First-principles data

- iron thallium sulfide Fe2TlS2 in I4/mmm, Ni dopant on a Fe site, site fraction 1/10: HSE12 density of electronic states g(E) within roughly 0.4 eV on either side of the Fermi level 0.219 states/eV per atom
- hafnium titanium carbide HfTi4C5 in I4/m: r²SCAN+SOC density of electronic states g(E) within roughly 0.4 eV on either side of the Fermi level 0.137 states/eV per atom